Simulation summary

compound, system, functional, remark, result
amorphous SiO2, one N2 molecule, rev-vdW-DF2 on r2SCAN+rVV10 geometries, not checked against measurements; a learned potential made the glass, "solution energy at the lowest site (from the free gas, negative if bound, median over 5 cells) -0.24 eV"
methyl-terminated OSG (SiCOH) with Me/Si ≈ 0.33 (Si₃₀C₁₀O₅₅H₃₀ cell), one H2O molecule, r2SCAN+rVV10, not checked against measurements; the glass is a bond-switching model, "solution energy at the lowest site (from the free gas, negative if bound, median over 5 cells) -0.51 eV; solution energy at the lowest site with zero-point energy (from the free gas, negative if bound, median over 5 cells) -0.43 eV"
amorphous organosilicate dielectric (SiCOH) with a CH₂ bridge fraction of 0.25 (model composition Si₃₂C₁₆O₄₈H₃₂), one Kr atom, rev-vdW-DF2 on r2SCAN+rVV10 geometries, not checked against measurements; the glass is a bond-switching model, "solution energy at the lowest site (from the free gas, negative if bound, median over 5 cells) -0.29 eV"
borophosphosilicate glass (BPSG) with 3 B and 2 P atoms per 14 Si atoms (Si₂₈B₆P₄O₇₅ cell), one HCl molecule, r2SCAN on r2SCAN+rVV10 geometries, "not checked against measurements; the glass is a bond-switching model; for the intact gas, which may also react with the glass", "solution energy at the lowest site (from the free gas, negative if bound, median over 5 cells) -0.30 eV"
amorphous SiCN:H dielectric whose H atomic fraction is 39% (represented by Si₃₆N₂₂C₂₈H₅₄), one NH3 molecule, r2SCAN on r2SCAN+rVV10 geometries, not checked against measurements; the glass is a bond-switching model, "solution energy at the lowest site (from the free gas, negative if bound, median over 5 cells) -0.35 eV"
F-doped silicon oxide (SiOF) with 7 at.% F (amorphous Si₃₆F₈O₆₈ model), one HCl molecule, PBE0-D3(BJ) on r2SCAN+rVV10 geometries, not checked against measurements; the glass is a bond-switching model, "solution energy at the lowest site (from the free gas, negative if bound, median over 5 cells) -0.38 eV"
a-Nb₂O₅, one He atom, r2SCAN on r2SCAN+rVV10 geometries, not checked against measurements; a learned potential made the glass, "solution energy at the lowest site (from the free gas, negative if bound, median over 5 cells) 0.02 eV"
porous OSG (SiCOH) with CH3/Si = 2/3 (Si₂₇C₁₈O₄₅H₅₄ cell), one H2O molecule, r2SCAN on r2SCAN+rVV10 geometries, not checked against measurements; the glass is a bond-switching model, "solution energy at the lowest site (from the free gas, negative if bound, median over 5 cells) -0.36 eV"
amorphous SiCN:H dielectric whose H atomic fraction is 21% (represented by Si₄₆N₃₂C₂₆H₂₈), one He atom, r2SCAN+rVV10, not checked against measurements; the glass is a bond-switching model, "solution energy at the lowest site (from the free gas, negative if bound, median over 5 cells) -0.02 eV; solution energy at the lowest site with zero-point energy (from the free gas, negative if bound, median over 5 cells) -0.01 eV"
amorphous SiN:H network in which H makes up 20% of the atoms (Si₄₄N₆₂H₂₆ cell), one He atom, rev-vdW-DF2 on r2SCAN+rVV10 geometries, not checked against measurements; the glass is a bond-switching model, "solution energy at the lowest site (from the free gas, negative if bound, median over 5 cells) 0.02 eV"
amorphous hydrogenated carbon (a-C:H) containing 36 at.% hydrogen (C₉₆H₅₄ model), one He atom, r2SCAN on r2SCAN+rVV10 geometries, not checked against measurements; the glass is a bond-switching model, "solution energy at the lowest site (from the free gas, negative if bound, median over 5 cells) 0.00 eV"
amorphous SiO₂ containing one OH for every six silicon atoms (simulated as Si₃₆O₇₅H₆), one NH3 molecule, r2SCAN on r2SCAN+rVV10 geometries, not checked against measurements; the glass is a bond-switching model, "solution energy at the lowest site (from the free gas, negative if bound, median over 5 cells) -0.64 eV"
a-Si₄O₅N₂, one CH4 molecule, PBE0-D3(BJ) on r2SCAN+rVV10 geometries, not checked against measurements; a learned potential made the glass, "solution energy at the lowest site (from the free gas, negative if bound, median over 5 cells) -0.10 eV"